Pca2₁ HfO2 with Sr on 6.25% and Ta on 12.5% of the cation sites, stress-free, one Hf26Ta4Sr2O64 SQS, monodomain, 1 = long axis, 3 = polarization direction with fluorite as the nonpolar reference by DFT-PBEsol (remark: not checked against measurements) -> e33 piezoelectric coefficient -1.09 C m⁻², e31 piezoelectric coefficient -1.95 C m⁻², e32 piezoelectric coefficient -1.56 C m⁻², e15 piezoelectric coefficient -0.17 C m⁻², e24 piezoelectric coefficient 0.84 C m⁻²
polar orthorhombic (Pca21) HfO2 with Gd on 12.5% of the cation sites and F on 6.25% of the anion sites, stress-free, one quasi-random Hf28Gd4O60F4 cell, single domain, axis 1 the long one and 3 along the polarization as counted from fluorite by DFT-PBEsol (remark: not checked against measurements) -> e33 piezoelectric coefficient -1.15 C m⁻², e31 piezoelectric coefficient -1.09 C m⁻², e32 piezoelectric coefficient -1.12 C m⁻², e15 piezoelectric coefficient -0.13 C m⁻², e24 piezoelectric coefficient 0.68 C m⁻²
polar orthorhombic (Pca21) HfO2 with Sr on 3.12% of the cation sites and Nb on 6.25% of the cation sites, stress-free, one quasi-random Hf29Nb2SrO64 cell, single domain, axis 1 the long one and 3 along the polarization as counted from fluorite by DFT-r2SCAN (remark: not checked against measurements) -> e33 piezoelectric coefficient -1.30 C m⁻², e31 piezoelectric coefficient -2.12 C m⁻², e32 piezoelectric coefficient -1.55 C m⁻², e15 piezoelectric coefficient -0.29 C m⁻², e24 piezoelectric coefficient 0.72 C m⁻²
Ga-substituted polar orthorhombic Hf0.25Zr0.75O2 with Ga on 12.5% of cation sites and 3.12% of the O sites vacant to compensate it, stress-free, one Zr21Hf7Ga4O62 SQS, monodomain, 1 = long axis, 3 = polarization direction with fluorite as the nonpolar reference by DFT-r2SCAN (remark: not checked against measurements; the polar phase is strongly distorted) -> e33 piezoelectric coefficient -1.35 C m⁻², e31 piezoelectric coefficient -1.22 C m⁻², e32 piezoelectric coefficient -1.83 C m⁻², e15 piezoelectric coefficient -0.13 C m⁻², e24 piezoelectric coefficient 0.81 C m⁻²
polar orthorhombic Pca21 phase of Hf0.5Zr0.5O2 codoped with nitrogen on 3.12% and fluorine on 3.12% of the anion sites, stress-free, one Hf16Zr16O60N2F2 SQS, monodomain, 1 = long axis, 3 = polarization direction with fluorite as the nonpolar reference by r²SCAN+rVV10 (remark: not checked against measurements) -> e33 piezoelectric coefficient -1.21 C m⁻², e31 piezoelectric coefficient -1.50 C m⁻², e32 piezoelectric coefficient -1.51 C m⁻², e15 piezoelectric coefficient -0.24 C m⁻², e24 piezoelectric coefficient 0.62 C m⁻²
wurtzite GaN with Mg on 16.7% of the cation sites and Hf on 16.7% of the cation sites, (0001) film at 0% biaxial strain, one quasi-random Ga32Mg8Hf8N48 cell, single domain by DFT-r2SCAN (remark: not checked against measurements) -> e33 piezoelectric coefficient 1.55 C m⁻², e31 piezoelectric coefficient -0.48 C m⁻², e15 piezoelectric coefficient -0.25 C m⁻², effective piezoelectric stress coefficient e31,f of a clamped film -1.14 C m⁻²
lanthanum-substituted HfO2 in the ferroelectric o-phase (Pca21) with a cation doping level of 12.5%, a compensating vacancy concentration of 3.12% of O sites and sequential dopant filling of adjacent (001) cation layers, zero stress, Hf28La4O62 supercell, single domain, axis 1 ∥ long axis, axis 3 ∥ P (fluorite reference) by DFT-PBEsol (remark: not checked against measurements; the polar phase is strongly distorted) -> e33 piezoelectric coefficient -0.92 C m⁻², e31 piezoelectric coefficient -0.48 C m⁻², e32 piezoelectric coefficient -0.78 C m⁻², e15 piezoelectric coefficient -0.01 C m⁻², e24 piezoelectric coefficient 0.47 C m⁻²
Pca2₁ HfO2 with Sc on 3.12% and P on 3.12% of the cation sites, stress-free, one Hf30ScPO64 SQS, monodomain, 1 = long axis, 3 = polarization direction with fluorite as the nonpolar reference by r²SCAN+rVV10 (remark: not checked against measurements) -> e33 piezoelectric coefficient -1.25 C m⁻², e31 piezoelectric coefficient -1.74 C m⁻², e32 piezoelectric coefficient -1.49 C m⁻², e15 piezoelectric coefficient -0.23 C m⁻², e24 piezoelectric coefficient 0.61 C m⁻²
Pca2₁ ZrO2 with Zn on 6.25% and W on 6.25% of the cation sites, stress-free, one Zr28Zn2W2O64 SQS, monodomain, 1 = long axis, 3 = polarization direction with fluorite as the nonpolar reference by r²SCAN+rVV10 (remark: not checked against measurements) -> e33 piezoelectric coefficient -1.80 C m⁻², e31 piezoelectric coefficient -2.41 C m⁻², e32 piezoelectric coefficient -2.09 C m⁻², e15 piezoelectric coefficient -0.32 C m⁻², e24 piezoelectric coefficient 0.75 C m⁻²
orthorhombic Pca2_1 HfO2:Ca (3.12% of cation sites) with compensating vacancies on 1.56% and additional uncompensated vacancies on 1.56% of the O sites, stress-free, one Hf31CaO62 SQS, monodomain, 1 = long axis, 3 = polarization direction with fluorite as the nonpolar reference by DFT-HSE06 (remark: not checked against measurements) -> e33 piezoelectric coefficient -1.22 C m⁻², e31 piezoelectric coefficient -1.50 C m⁻², e32 piezoelectric coefficient -1.28 C m⁻², e15 piezoelectric coefficient -0.25 C m⁻², e24 piezoelectric coefficient 0.53 C m⁻²
Pca2₁ Hf0.5Zr0.5O2 with Sr on 6.25% and Nb on 12.5% of the cation sites, stress-free, one Hf13Zr13Nb4Sr2O64 SQS, monodomain, 1 = long axis, 3 = polarization direction with fluorite as the nonpolar reference by DFT-r2SCAN (remark: not checked against measurements) -> e33 piezoelectric coefficient -1.25 C m⁻², e31 piezoelectric coefficient -2.69 C m⁻², e32 piezoelectric coefficient -2.26 C m⁻², e15 piezoelectric coefficient -0.25 C m⁻², e24 piezoelectric coefficient 0.98 C m⁻²
lanthanum- and scandium-doped Pca2_1 ZrO2 with the two dopants on 3.12% and 3.12% of the cation sites respectively and 1.56% of the O sites vacant for charge compensation, stress-free, one Zr30LaScO63 SQS, monodomain, 1 = long axis, 3 = polarization direction with fluorite as the nonpolar reference by DFT (LDA) (remark: not checked against measurements) -> e33 piezoelectric coefficient -1.79 C m⁻², e31 piezoelectric coefficient -1.03 C m⁻², e32 piezoelectric coefficient -1.85 C m⁻², e15 piezoelectric coefficient -0.15 C m⁻², e24 piezoelectric coefficient 0.71 C m⁻²
wurtzite Al0.67Sc0.33N alloyed with Hf at 8.33% of the metal sites and C at 8.33% of the non-metal sites, cell and ions relaxed to zero stress, one Al28Sc16Hf4C4N44 SQS cell, single ferroelectric domain by DFT-r2SCAN (remark: not checked against measurements) -> e33 piezoelectric coefficient 2.92 C m⁻², e31 piezoelectric coefficient -0.75 C m⁻², e15 piezoelectric coefficient -0.17 C m⁻², effective piezoelectric stress coefficient e31,f of a clamped film -2.82 C m⁻²
Pca2₁ Hf0.5Zr0.5O2 with Ba on 3.12% and Ta on 6.25% of the cation sites, stress-free, one Zr15Hf14Ta2BaO64 SQS, monodomain, 1 = long axis, 3 = polarization direction with fluorite as the nonpolar reference by DFT-HSE06 (remark: not checked against measurements) -> e33 piezoelectric coefficient -1.44 C m⁻², e31 piezoelectric coefficient -2.35 C m⁻², e32 piezoelectric coefficient -1.67 C m⁻², e15 piezoelectric coefficient -0.30 C m⁻², e24 piezoelectric coefficient 0.70 C m⁻²
wurtzite AlN alloyed with In and La at 16.7% and 16.7% of the cation sites, respectively, cell and ions relaxed to zero stress, one Al32In8La8N48 SQS cell, single ferroelectric domain by DFT-PBEsol (remark: not checked against measurements) -> e33 piezoelectric coefficient 1.30 C m⁻², e31 piezoelectric coefficient -0.61 C m⁻², e15 piezoelectric coefficient -0.53 C m⁻², effective piezoelectric stress coefficient e31,f of a clamped film -1.09 C m⁻²
polar orthorhombic (Pca21) ZrO2 with Ge on 3.12% of the cation sites and Sn on 3.12% of the cation sites, stress-free, one quasi-random Zr30GeSnO64 cell, single domain, axis 1 the long one and 3 along the polarization as counted from fluorite by DFT-PBEsol (remark: not checked against measurements) -> e33 piezoelectric coefficient -1.85 C m⁻², e31 piezoelectric coefficient -2.23 C m⁻², e32 piezoelectric coefficient -2.04 C m⁻², e15 piezoelectric coefficient -0.36 C m⁻², e24 piezoelectric coefficient 0.81 C m⁻²